Relaxed structures from a DFT study of interstitial Mo in Ge4SeS3 (P-1)

They can include metastable forms and reference structures, such as a clean host or a free molecule. Learned potentials proposed many of the starting structures, and made any amorphous part.

A periodic cell (Ge32MoS24Se8, charge +3, atomic moments summing to 2.5 μB), relaxed in r2SCAN+rVV10 with forces of up to 0.14 eV/Å left:
65
Lattice="2.3529 -11.3034 -0.0003 -11.5463 -0.0593 -0.0006 -3.515 2.8268 -10.6645" pbc="T T T"
Ge -11.424 0.976 -9.586
Ge -1.229 -7.285 -9.46
Ge -6.709 -7.385 -9.432
Ge -4.531 -4.587 -9.363
Ge -7.89 -1.85 -9.425
Ge -2.253 -1.88 -9.432
Ge -5.692 1.085 -9.359
Ge -10.404 -4.621 -9.256
S -10.337 -2.301 -9.17
S -13.833 0.548 -9.159
S -9.149 -7.863 -9.14
S -3.5 -7.802 -9.092
S -12.735 -4.988 -9.064
S -4.627 -2.175 -9.061
S -8.024 0.598 -9.131
S -6.903 -4.997 -9.033
S -10.903 0.588 -7.173
Se -0.629 -7.741 -7.037
S -9.784 -5.026 -7.038
S -4.016 -4.983 -6.985
S -5.175 0.684 -7.044
Se -6.379 -7.845 -6.942
Se -7.505 -2.168 -6.913
Se -1.738 -2.056 -6.931
Ge -10.756 -1.788 -6.754
Ge -8.537 0.936 -6.754
Ge -9.707 -7.393 -6.658
Ge -3.891 -7.381 -6.655
Ge -7.351 -4.687 -6.668
Ge -4.992 -1.746 -6.692
Ge -2.843 1.062 -6.718
Ge -1.672 -4.577 -6.601
Ge -9.895 -9.596 -4.28
Ge -2.037 -6.696 -3.959
Ge -5.317 -3.857 -4.004
Ge -11.066 -3.816 -3.992
Ge -4.305 -9.541 -3.893
Ge -7.737 -6.879 -3.88
Ge -8.818 -1.221 -3.911
Ge -3.038 -1.021 -3.889
Se -11.041 -6.349 -3.823
Se -5.22 -6.415 -3.743
S -8.672 -3.631 -3.689
S -2.927 -3.448 -3.687
Se -6.311 -0.735 -3.738
S -1.934 -9.101 -3.647
S -7.658 -9.328 -3.536
Se -12.076 -0.646 -3.533
S 1.015 -9.021 -1.829
S -8.105 -6.411 -1.562
S -2.348 -6.259 -1.594
S -5.771 -3.551 -1.629
S -3.484 -0.638 -1.557
Mo -8.556 -10.49 -1.52
S -0.037 -3.625 -1.546
S -9.13 -0.873 -1.512
S -4.545 -9.051 -1.395
Ge -1.332 -9.545 -1.312
Ge -10.499 -6.682 -1.325
Ge -4.701 -6.61 -1.254
Ge -8.158 -3.975 -1.341
Ge -2.473 -3.863 -1.339
Ge -5.849 -1.133 -1.264
Ge 0.067 -1.541 -0.526
Ge -6.514 -9.436 -0.305

A periodic cell (Ge32MoS24Se8, charge +2), relaxed in r2SCAN+rVV10 with forces of up to 0.24 eV/Å left:
65
Lattice="2.3529 -11.3034 -0.0003 -11.5463 -0.0593 -0.0006 -3.515 2.8268 -10.6645" pbc="T T T"
Ge -13.835 -1.802 -10.156
Ge -5.982 1.273 -9.618
Ge -6.893 -7.391 -9.446
Ge -4.533 -4.762 -9.41
Ge -10.2 -4.713 -9.35
Ge -8.079 -1.661 -9.353
Ge -11.329 1.037 -9.401
Ge -1.206 -7.38 -9.338
S -4.586 -2.267 -9.244
S -13.769 0.574 -9.23
S -9.236 -7.872 -9.067
S -12.648 -5.097 -9.124
S -6.933 -4.986 -9.053
S -10.355 -2.243 -9.096
S -3.551 -7.73 -9.04
S -8.219 0.726 -9.043
S -5.244 0.694 -7.387
Se -0.6 -7.808 -6.965
S -9.748 -5.069 -6.982
S -4.014 -4.92 -7.014
Se -1.732 -2.153 -7.016
Se -7.539 -2.108 -6.967
S -11.006 0.592 -6.994
Se -6.407 -7.761 -6.913
Ge -5.052 -1.654 -6.865
Ge -2.899 0.991 -6.874
Ge -9.597 -7.484 -6.696
Ge -7.365 -4.674 -6.679
Ge -1.617 -4.636 -6.695
Ge -10.805 -1.812 -6.677
Ge -3.924 -7.306 -6.587
Ge -8.659 1.021 -6.6
Ge -2.857 -1.284 -4.561
Ge -7.693 -6.794 -4.005
Ge -9.993 -9.684 -3.878
Ge -4.259 -9.415 -3.933
Ge -1.97 -6.576 -3.853
Ge -11.011 -3.962 -3.852
Ge -5.155 -3.728 -3.87
Ge -9.024 -1.124 -3.885
S -7.597 -9.224 -3.662
Se -10.943 -6.506 -3.747
Se -5.159 -6.305 -3.741
S -8.63 -3.527 -3.673
Se -6.516 -0.64 -3.729
S -1.895 -8.999 -3.643
Se -12.201 -0.91 -3.452
S -2.813 -3.35 -3.384
S -3.628 -0.558 -1.894
S -4.732 -9.111 -1.564
S -8.04 -6.388 -1.639
S -5.748 -3.469 -1.562
S 1.111 -9.217 -1.544
S 0.193 -3.674 -1.472
S -2.391 -6.351 -1.395
Ge -8.107 -3.952 -1.369
S -9.298 -0.613 -1.425
Ge -7.111 -9.476 -1.3
Ge -1.317 -9.527 -1.315
Ge -10.413 -6.875 -1.32
Mo -1.788 -2.089 -1.301
Ge -5.889 -1.038 -1.275
Ge -4.81 -6.721 -1.246
Ge -2.393 -4.287 -0.341
Ge -11.292 -1.089 -0.345

A periodic cell (Ge32MoS24Se8, charge +2, atomic moments summing to 1.7 μB), relaxed in r2SCAN+rVV10 with forces of up to 0.14 eV/Å left:
65
Lattice="2.3529 -11.3034 -0.0003 -11.5463 -0.0593 -0.0006 -3.515 2.8268 -10.6645" pbc="T T T"
Ge -13.916 -1.774 -10.069
Ge -5.926 1.192 -9.481
Ge -6.913 -7.398 -9.443
Ge -4.571 -4.708 -9.407
Ge -11.396 1.032 -9.378
Ge -1.157 -7.375 -9.339
Ge -10.252 -4.693 -9.339
S -4.675 -2.189 -9.256
Ge -8.127 -1.734 -9.342
S -13.859 0.616 -9.192
S -9.258 -7.87 -9.059
S -3.518 -7.764 -9.082
S -12.677 -5.073 -9.101
S -6.952 -4.986 -9.051
S -10.45 -2.245 -9.072
S -8.21 0.682 -9.064
S -5.242 0.681 -7.18
S -9.761 -5.066 -6.973
S -4.026 -4.936 -7.024
Se -1.767 -2.146 -7.028
S -11.011 0.596 -6.983
Se -6.404 -7.778 -6.931
Se -0.608 -7.793 -6.927
Se -7.563 -2.115 -6.917
Ge -5.072 -1.682 -6.824
Ge -2.901 1.016 -6.784
Ge -9.609 -7.478 -6.684
Ge -7.382 -4.678 -6.667
Ge -1.634 -4.648 -6.696
Ge -10.819 -1.808 -6.68
Ge -3.918 -7.33 -6.638
Ge -8.655 1.006 -6.626
Ge -2.791 -1.329 -4.688
Ge -4.213 -9.454 -3.951
Ge -7.704 -6.781 -4
Ge -8.9 -1.14 -3.952
Ge -9.991 -9.65 -3.887
Ge -1.965 -6.6 -3.895
Ge -10.952 -3.921 -3.86
Ge -5.148 -3.744 -3.866
Se -5.172 -6.316 -3.752
S -7.598 -9.207 -3.672
S -1.853 -9.02 -3.655
Se -10.95 -6.464 -3.744
S -8.565 -3.539 -3.681
Se -6.418 -0.669 -3.689
Se -12.188 -0.898 -3.511
S -2.755 -3.375 -3.447
S -3.629 -0.563 -1.74
S -4.703 -9.125 -1.586
S -8.049 -6.37 -1.625
S 1.125 -9.185 -1.544
S 0.258 -3.573 -1.475
S -5.709 -3.483 -1.549
Mo -1.826 -2.113 -1.467
S -9.236 -0.602 -1.494
S -2.401 -6.375 -1.445
Ge -8.09 -3.933 -1.351
Ge -7.078 -9.48 -1.318
Ge -1.281 -9.5 -1.31
Ge -10.416 -6.83 -1.307
Ge -4.815 -6.748 -1.26
Ge -5.905 -1.069 -1.199
Ge -11.24 -1.054 -0.455
Ge -2.545 -4.295 -0.447

A periodic cell (Ge72MoS54Se18, charge +2), relaxed in r2SCAN+rVV10:
145
Lattice="6.8548 8.5378 -10.6638 6.9353 8.5062 10.6651 10.3842 -8.4173 -10.6642" pbc="T T T"
Ge 14.48 1.244 -17.329
Ge 14.241 -0.871 -14.677
Ge 13.134 4.76 -14.665
Ge 16.508 1.922 -14.621
Se 14.375 -3.409 -14.51
Se 13.262 2.227 -14.456
Ge 18.997 4.87 -14.518
S 16.619 -0.51 -14.406
S 15.505 5.117 -14.352
S 21.323 5.327 -14.02
S 11.484 -3.421 -12.282
S 13.778 -0.588 -12.315
S 10.39 2.174 -12.31
S 16.105 2.28 -12.264
S 12.662 5.065 -12.286
S 18.368 5.148 -12.226
Ge 11.388 -0.997 -12.022
Ge 13.731 1.829 -11.953
Ge 10.314 4.594 -12.011
Ge 15.978 4.713 -11.988
Ge 18.241 7.567 -11.951
Mo 22.41 6.53 -11.932
Ge 12.548 7.492 -11.905
Ge 8.157 3.961 -10.079
Ge 21.741 7.069 -9.621
Ge 13.902 4.009 -9.459
Ge 10.341 -7.301 -9.386
Ge 12.869 -4.526 -9.398
Ge 9.295 -1.674 -9.449
Ge 15.087 -1.652 -9.444
Ge 11.662 1.12 -9.371
Ge 17.441 1.116 -9.375
Ge 19.627 4.162 -9.395
Ge 10.663 6.839 -9.412
Ge 16.175 6.867 -9.412
S 10.422 -4.972 -9.157
S 17.365 3.603 -9.165
S 8.217 6.364 -9.23
S 12.71 -2.111 -9.139
S 9.276 0.71 -9.07
S 15.049 0.771 -9.106
S 11.562 3.546 -9.105
S 13.806 6.438 -9.067
S 19.491 6.532 -9.089
S 10.392 9.235 -9.106
S 16.073 9.283 -9.117
S 21.797 9.391 -9.111
S 5.166 6.38 -7.411
Se 8.595 3.616 -7.133
S 7.531 -4.911 -7.028
Se 9.797 -2.112 -6.971
S 6.356 0.75 -7.012
S 12.183 0.704 -7.026
Se 14.423 3.625 -6.981
S 10.934 6.402 -7.049
S 16.715 6.429 -7.036
Se 7.427 9.198 -7.023
Se 18.935 9.334 -6.976
Se 15.551 -2.024 -6.925
Ge 5.347 4.022 -6.87
Ge 7.497 6.684 -6.862
Se 13.191 9.292 -6.932
Ge 12.314 -1.706 -6.763
Ge 9.975 9.611 -6.756
Ge 9.905 -4.615 -6.726
Ge 6.517 -1.664 -6.705
Ge 14.546 1.093 -6.735
Ge 8.739 1.163 -6.707
Ge 11.039 3.977 -6.744
Ge 16.909 4.03 -6.743
Ge 13.307 6.756 -6.697
Ge 19.048 6.827 -6.652
Ge 15.708 9.66 -6.733
Ge 14.288 -1.027 -4.291
Ge 8.42 -1.016 -3.994
Ge 5.007 1.882 -3.985
Ge 10.778 1.929 -4.007
Ge 7.281 4.629 -4.025
Ge 13.032 4.7 -4.01
Ge 18.777 4.665 -3.971
Ge 15.439 7.514 -4.025
Ge 9.62 7.601 -3.98
Ge 17.685 10.308 -4.022
Ge 16.564 1.785 -3.88
Ge 11.889 10.434 -3.881
Se 10.901 -0.602 -3.76
Se 15.568 4.992 -3.795
Se 9.787 5.054 -3.793
Se 14.433 10.627 -3.752
Ge 14.328 13.162 -3.823
Se 5.095 -0.636 -3.702
S 7.392 2.23 -3.707
S 18.947 2.246 -3.659
S 13.145 2.317 -3.71
S 17.812 7.895 -3.73
S 11.971 8.018 -3.653
Se 8.656 10.719 -3.729
S 16.706 13.559 -3.648
Se 16.631 -0.728 -3.428
S 13.709 -0.472 -1.831
S 6.857 5.057 -1.657
S 8.027 -0.588 -1.624
S 4.535 2.239 -1.627
S 10.297 2.244 -1.638
S 16.057 2.247 -1.576
S 12.628 5.086 -1.621
S 14.958 7.81 -1.633
S 9.113 7.865 -1.619
S 13.968 13.345 -1.47
S 2.283 -0.559 -1.444
Ge 13.658 1.92 -1.353
Ge 4.485 4.659 -1.353
Ge 6.723 7.465 -1.388
S 11.399 10.664 -1.421
Ge 7.912 1.842 -1.349
Ge 2.164 1.886 -1.316
Ge 10.241 4.663 -1.304
Ge 16.025 4.676 -1.296
Ge 12.548 7.477 -1.31
Ge 14.963 10.207 -1.316
Ge 9.001 10.253 -1.255
Ge 11.422 12.723 -0.347
Ge 14.072 16.022 -0.342
Ge 5.908 1.169 1.242
Ge 11.571 1.216 1.175
Ge 8.193 3.95 1.313
Ge 13.922 4.025 1.265
Ge 10.444 6.752 1.273
Ge 12.814 9.403 1.284
S 12.758 11.907 1.433
S 5.808 3.572 1.603
S 11.543 3.622 1.583
S 8.071 6.36 1.597
S 13.836 6.439 1.576
S 10.413 9.171 1.596
S 2.943 3.478 3.635
Se 9.798 12.08 3.635
S 8.713 3.529 3.67
S 7.558 9.176 3.662
Se 10.932 6.431 3.767
Ge 9.932 9.516 3.939
Ge 5.314 3.857 3.967
Ge 11.081 3.898 3.968
Ge 7.687 6.765 3.963
Ge 9.52 7.414 6.788

A periodic cell (Ge32MoS24Se8, charge -1, atomic moments summing to 0.7 μB), relaxed in r2SCAN+rVV10:
65
Lattice="2.3529 -11.3034 -0.0003 -11.5463 -0.0593 -0.0006 -3.515 2.8268 -10.6645" pbc="T T T"
Mo -6.515 1.331 -10.645
Ge -11.558 1.243 -10.127
Ge -1.31 -7.389 -9.606
Ge -6.893 -7.433 -9.479
S -3.733 -7.72 -9.4
Ge -10.338 -4.663 -9.4
Ge -4.55 -4.698 -9.427
Ge -8.065 -1.866 -9.367
Ge -2.258 -1.807 -9.367
S -9.263 -7.782 -9.25
S -12.741 -5.034 -9.12
S -6.913 -5.022 -9.093
S -2.646 0.597 -9.104
S -10.432 -2.289 -9.022
Ge -4.965 0.318 -9.049
S -8.173 0.464 -9.013
S -4.617 -2.197 -8.904
Se -0.718 -7.791 -7.061
S -9.77 -5.135 -7.051
S -4.008 -5.127 -7.071
Se -6.471 -7.852 -6.98
Ge -3.926 -7.565 -6.974
S -10.945 0.54 -7.007
Ge -9.706 -7.551 -6.869
Se -1.762 -2.133 -6.9
Ge -1.641 -4.717 -6.751
Se -7.563 -2.217 -6.844
Ge -7.408 -4.758 -6.701
S -5.132 0.505 -6.717
Ge -10.776 -1.78 -6.645
Ge -8.685 0.939 -6.584
Ge -2.745 1.027 -6.641
Ge -5.053 -1.915 -6.435
Ge -2.982 -0.939 -4.172
Ge -9.851 -9.547 -3.975
Ge -7.711 -6.815 -3.976
Ge -11.101 -3.804 -4
Ge -4.177 -9.573 -3.881
Ge -2.058 -6.474 -3.918
Ge -5.414 -3.779 -3.903
Se -5.214 -6.367 -3.796
Se -11.048 -6.332 -3.81
Ge -8.617 -1.091 -3.821
S -1.851 -8.872 -3.708
S -8.704 -3.514 -3.689
S -3.021 -3.298 -3.723
Se -12.023 -0.759 -3.667
S -7.512 -9.193 -3.605
Se -6.163 -0.74 -3.376
S -3.236 -0.163 -1.906
S 1.149 -8.955 -1.629
S -8.147 -6.34 -1.618
S -0.083 -3.526 -1.618
S -4.622 -9.083 -1.544
S -2.471 -5.984 -1.534
S -5.867 -3.735 -1.527
S -9.19 -0.708 -1.461
Ge -1.252 -9.208 -1.405
Ge -8.24 -3.962 -1.362
Ge -2.496 -3.49 -1.402
Ge -10.518 -6.661 -1.326
Ge -4.802 -6.633 -1.263
Ge -6.969 -9.598 -1.207
Ge -0.519 -1.197 -1.148
Ge -5.553 -1.479 -0.571

A periodic cell (Ge32MoS24Se8, charge -1, atomic moments summing to 0.7 μB), relaxed in r2SCAN+rVV10 with forces of up to 0.16 eV/Å left:
65
Lattice="2.3529 -11.3034 -0.0003 -11.5463 -0.0593 -0.0006 -3.515 2.8268 -10.6645" pbc="T T T"
Ge -6.967 -7.356 -9.416
Ge -1.161 -7.428 -9.435
Ge -2.226 -1.769 -9.44
Ge -10.457 -4.599 -9.292
Ge -4.744 -4.561 -9.345
Ge -7.991 -1.788 -9.34
Ge -11.472 1.073 -9.321
Ge -5.685 1.056 -9.31
S -4.63 -2.115 -9.158
S -12.92 -5.053 -9.128
S -7.202 -4.958 -9.093
S -10.41 -2.155 -9.093
S -13.848 0.567 -9.06
S -8.074 0.637 -9.064
S -9.31 -7.795 -9.031
S -3.476 -7.803 -9.001
S -5.175 0.639 -7.004
S -10.935 0.676 -6.982
Se -0.633 -7.917 -6.945
Se -6.323 -7.771 -6.944
S -10.537 -4.925 -6.891
S -4.811 -4.535 -6.943
Se -1.67 -2.222 -6.934
Se -7.486 -2.132 -6.854
Ge -1.496 -4.771 -6.774
Ge -9.79 -7.267 -6.675
Ge -4.935 -1.896 -6.73
Ge -10.738 -1.735 -6.711
Ge -2.829 0.887 -6.697
Ge -8.553 1.045 -6.694
Ge -3.751 -7.558 -6.602
Ge -7.195 -4.64 -6.59
Mo -3.345 -5.471 -5.22
Ge -5.458 -4.062 -4.213
Ge -9.945 -9.529 -3.986
Ge -4.153 -9.492 -4.018
Ge -7.749 -6.774 -4.05
Ge -3.011 -1.327 -4.042
Ge -11.22 -3.782 -3.887
Ge -8.853 -1.106 -3.942
Ge -1.86 -6.809 -3.77
S -7.584 -9.169 -3.688
S -1.758 -9.151 -3.667
Se -5.213 -6.478 -3.676
Se -10.97 -6.356 -3.695
S -2.474 -3.67 -3.713
Se -12.109 -0.728 -3.746
Se -6.345 -0.693 -3.739
S -8.74 -3.476 -3.607
S -5.652 -3.533 -1.778
S -4.634 -9.167 -1.6
S 1.155 -9.146 -1.597
S -8.07 -6.327 -1.616
S -3.445 -0.704 -1.642
S -9.268 -0.625 -1.563
S -2.288 -6.386 -1.453
S 0.055 -3.46 -1.493
Ge -1.227 -9.617 -1.292
Ge -7.037 -9.521 -1.319
Ge -8.064 -3.891 -1.342
Ge -2.37 -3.911 -1.306
Ge -5.785 -1.156 -1.282
Ge -10.443 -6.77 -1.231
Ge -11.626 -1.094 -1.23
Ge -4.671 -6.785 -1.11

A periodic cell (Ge32MoS24Se8, charge -2), relaxed in r2SCAN+rVV10 with forces of up to 0.13 eV/Å left:
65
Lattice="2.3529 -11.3034 -0.0003 -11.5463 -0.0593 -0.0006 -3.515 2.8268 -10.6645" pbc="T T T"
Ge -5.544 0.802 -9.598
Ge -6.658 -7.372 -9.549
Ge -2.206 -1.881 -9.458
Ge -11.671 1.219 -9.475
Ge -7.951 -1.653 -9.424
Ge -4.45 -4.777 -9.294
Ge -10.188 -4.605 -9.329
Ge -0.983 -7.459 -9.221
S -13.918 0.473 -9.153
S -10.058 -7.758 -9.133
S -6.873 -4.961 -9.081
S -4.531 -2.281 -9.126
S -10.336 -2.157 -9.132
S -8.04 0.705 -9.137
S -4.298 -7.562 -9.002
S -12.551 -5.071 -9.026
S -5.159 0.6 -7.136
S -11.01 0.676 -7.122
Se -1.702 -2.15 -6.963
S -9.757 -4.996 -6.944
S -3.982 -4.945 -6.892
Se -7.469 -2.131 -6.942
Se -0.928 -7.771 -6.754
Se -6.699 -7.717 -6.819
Ge -4.949 -1.787 -6.791
Ge -10.748 -1.705 -6.802
Ge -2.866 0.976 -6.757
Ge -8.659 1.086 -6.779
Ge -9.855 -7.426 -6.709
Ge -7.354 -4.672 -6.725
Ge -4.119 -7.381 -6.598
Ge -1.589 -4.659 -6.627
Ge -3.061 -1.003 -4.051
Ge -9.807 -9.505 -4.02
Ge -7.6 -6.729 -4.002
Ge -5.293 -3.778 -4.019
Ge -8.789 -1.079 -4.005
Ge -3.972 -9.431 -3.901
Ge -11.023 -3.914 -3.944
Se -12.074 -0.75 -3.917
S -7.393 -9.137 -3.771
Ge -1.838 -6.725 -3.772
Se -5.109 -6.302 -3.743
S -2.939 -3.386 -3.736
Se -6.289 -0.67 -3.699
Se -10.88 -6.416 -3.594
S -8.67 -3.485 -3.633
S -1.607 -9.091 -3.366
S -9.305 -0.611 -1.653
S -9.86 -9.368 -1.612
S -4.64 -9.096 -1.63
S -7.972 -6.309 -1.56
S -5.753 -3.497 -1.609
S -0.021 -3.436 -1.577
S -3.431 -0.645 -1.606
S -2.291 -6.234 -1.469
Ge -11.613 -1.136 -1.465
Ge -7.162 -9.439 -1.379
Ge -8.111 -3.906 -1.265
Ge -2.45 -3.783 -1.251
Ge -4.674 -6.724 -1.223
Ge -5.796 -1.09 -1.157
Ge -10.268 -7.024 -1.101
Ge -1.343 -9.591 -0.947
Mo 0.744 -11.003 -0.102

A periodic cell (Ge32MoS24Se8, charge -3, atomic moments summing to 0.7 μB), relaxed in r2SCAN+rVV10 with forces of up to 0.14 eV/Å left:
65
Lattice="2.3529 -11.3034 -0.0003 -11.5463 -0.0593 -0.0006 -3.515 2.8268 -10.6645" pbc="T T T"
Mo -3.952 -0.21 -10.479
Ge -8.127 -1.542 -10.309
Ge -4.534 -4.552 -9.473
Ge -2.432 -2.114 -9.485
Ge -12.458 -7.668 -9.405
Ge -6.835 -7.39 -9.426
Ge -10.434 -4.451 -9.45
Ge -11.641 1.066 -9.392
S -10.913 -2.146 -9.178
S -7.991 0.723 -9.209
Ge -5.655 1.041 -9.186
S -3.339 -7.901 -9.094
S -9.203 -7.802 -9.09
S -12.684 -5.157 -9.089
S -6.918 -5.014 -9.103
S -4.88 -2.145 -9.096
S -14.034 0.991 -8.993
S -9.782 -4.954 -7.055
S -3.978 -5.028 -7.082
Se -7.688 -2.099 -7.04
S -10.945 0.623 -7.049
Se -6.298 -7.838 -6.947
Se -2.03 -2.007 -6.927
Ge -10.985 -1.81 -6.868
Se -0.578 -7.695 -6.844
Ge -1.636 -4.594 -6.782
S -5.224 0.649 -6.844
Ge -8.568 0.892 -6.811
Ge -3.806 -7.403 -6.738
Ge -9.606 -7.328 -6.716
Ge -7.445 -4.545 -6.712
Ge -5.22 -1.784 -6.657
Ge -2.819 1.042 -6.597
Ge -8.773 -1.15 -4.102
Ge -4.13 -9.492 -3.969
Ge -1.819 -6.724 -3.962
Ge -10.94 -3.955 -4.034
Ge -9.926 -9.616 -3.939
Ge -7.71 -6.752 -3.892
Se -10.813 -6.556 -3.878
Ge -5.159 -3.822 -3.92
Ge -3.011 -1.159 -3.878
Se -5.146 -6.347 -3.772
S -8.528 -3.53 -3.807
S -7.538 -9.165 -3.668
Se -12.062 -0.896 -3.657
Se -6.299 -0.706 -3.715
S -1.767 -9.134 -3.649
S -2.835 -3.521 -3.416
S -10.866 -4.162 -1.654
S -9.216 -0.671 -1.655
S -4.607 -9.152 -1.599
S 1.169 -9.237 -1.639
S -8.079 -6.289 -1.552
S -2.207 -6.342 -1.576
S -5.775 -3.453 -1.594
S -3.477 -0.63 -1.542
Ge -7.02 -9.6 -1.317
Ge -1.158 -9.519 -1.294
Ge -4.557 -6.757 -1.322
Ge -10.501 -6.621 -1.274
Ge -8.46 -3.814 -1.344
Ge -5.842 -1.051 -1.199
Ge -11.613 -0.995 -1.159
Ge -2.474 -3.871 -1.018

A periodic cell (Ge32MoS24Se8, charge -4), relaxed in r2SCAN+rVV10 with forces of up to 0.19 eV/Å left:
65
Lattice="2.3529 -11.3034 -0.0003 -11.5463 -0.0593 -0.0006 -3.515 2.8268 -10.6645" pbc="T T T"
Ge -1.16 -7.333 -9.582
Ge -6.744 -7.491 -9.463
Ge -10.36 -4.595 -9.469
Ge -7.999 -1.798 -9.451
Ge -5.785 1.171 -9.504
Ge -4.484 -4.605 -9.362
Ge -2.262 -1.731 -9.372
Ge -11.424 0.98 -9.389
S -8.125 0.638 -9.332
S -6.855 -5.078 -9.195
S -3.719 -7.761 -9.106
S -13.835 0.622 -9.063
S -9.153 -7.93 -9.046
S -12.71 -5.005 -8.977
S -10.388 -2.184 -9.015
S -4.632 -2.171 -9.043
S -9.692 -5.079 -7.096
S -10.942 0.613 -7.052
S -5.173 0.696 -7.074
Se -6.398 -7.774 -6.951
Se -0.587 -7.738 -6.97
S -3.999 -4.988 -6.971
Se -7.565 -2.096 -6.922
Se -1.736 -2.111 -6.88
Ge -9.598 -7.451 -6.657
Ge -3.873 -7.415 -6.695
Ge -7.327 -4.736 -6.739
Ge -5.083 -1.677 -6.668
Ge -8.562 1.027 -6.676
Ge -2.813 1.071 -6.696
Ge -1.626 -4.654 -6.616
Ge -10.754 -1.767 -6.647
Ge -7.847 -6.408 -4.502
S -6.888 -9.844 -4.313
Ge -4.002 -9.483 -4
Se -5.198 -6.349 -3.993
Ge -5.308 -3.818 -3.969
Ge -1.872 -6.746 -3.903
Ge -10.837 -3.91 -3.933
Ge -3.008 -0.999 -3.932
Ge -8.918 -0.857 -3.803
Se -10.912 -6.429 -3.654
S -2.907 -3.437 -3.67
Se -6.331 -0.681 -3.671
Se -12.111 -0.599 -3.692
S -1.584 -9.135 -3.616
Ge -9.212 -9.022 -3.603
S -8.455 -4.017 -3.626
Mo -6.933 -7.97 -2.719
S -4.734 -9.068 -1.751
S -2.349 -6.254 -1.62
S -5.726 -3.646 -1.583
S 0.087 -3.492 -1.596
S -3.427 -0.634 -1.558
S -9.321 -0.59 -1.482
Ge -2.353 -3.928 -1.357
Ge -1.295 -9.503 -1.258
S 1.053 -9.043 -1.331
Ge -8.161 -4.049 -1.282
Ge -11.661 -1.142 -1.299
Ge -5.109 -6.799 -1.173
S -8.115 -6.474 -1.201
Ge 1.003 -6.663 -1.072
Ge -5.75 -1.207 -1.095
Ge -7.432 -9.547 -0.89

A periodic cell (Ge32MoS24Se8, charge -4), relaxed in r2SCAN+rVV10:
65
Lattice="2.3529 -11.3034 -0.0003 -11.5463 -0.0593 -0.0006 -3.515 2.8268 -10.6645" pbc="T T T"
Ge -9.967 -4.179 -10.447
Ge -2.602 -1.641 -10.281
Ge -11.585 1.284 -9.489
Ge -5.626 1.067 -9.359
Ge -12.43 -7.457 -9.314
Ge -6.952 -7.145 -9.312
S -1.505 -5.097 -9.254
S -10.325 -2.035 -9.251
Ge -8.008 -1.579 -9.314
S -4.79 -2.279 -9.205
S -8.045 0.813 -9.055
S -13.93 0.94 -9.119
S -3.337 -7.831 -9.012
Ge -4.796 -4.69 -9.042
S -9.31 -7.629 -8.949
S -7.17 -4.814 -8.811
Se -1.793 -2.117 -7.166
S -10.972 0.663 -7.105
S -5.078 0.645 -7.019
Se -6.324 -7.704 -6.904
Ge -1.631 -4.607 -6.927
Ge -10.896 -1.785 -6.865
Se -0.589 -7.672 -6.765
S -4.066 -4.981 -6.799
S -9.907 -4.912 -6.767
Se -7.535 -1.996 -6.835
Ge -4.915 -1.756 -6.827
Ge -2.639 1.045 -6.811
Ge -8.641 1.044 -6.703
Ge -3.815 -7.381 -6.584
Ge -9.648 -7.261 -6.553
Ge -7.628 -4.529 -6.415
Ge -4.008 -9.662 -4.147
Ge -2.899 -1.321 -4.108
Ge -9.928 -9.631 -4.002
Ge -11.048 -4.086 -3.979
Ge -5.254 -3.954 -4.041
Ge -7.661 -6.72 -3.882
Se -11.924 -0.946 -3.941
S -7.528 -9.12 -3.843
Ge -8.851 -1.075 -3.843
S -1.621 -9.501 -3.695
S -2.849 -3.729 -3.708
Ge -1.752 -7.12 -3.559
Se -5.139 -6.461 -3.631
S -8.726 -3.512 -3.584
Se -6.26 -0.836 -3.63
Se -10.79 -6.611 -3.535
S -4.641 -9.239 -1.852
S -3.014 -1.092 -1.734
S -9.923 -9.707 -1.644
S -5.7 -3.651 -1.642
S -0.159 -3.526 -1.606
S -9.35 -0.58 -1.576
Ge -7.118 -9.515 -1.478
S -8.065 -6.322 -1.483
Ge -1.582 -10.253 -1.372
Ge -2.592 -3.777 -1.317
Ge -0.435 -0.773 -1.34
S -1.677 -7.209 -1.176
Ge -4.554 -5.748 -1.198
Ge -8.063 -3.92 -1.249
Ge -6.169 -0.055 -1.152
Ge 0.64 -6.612 -0.978
Mo -0.037 -8.781 -0.037
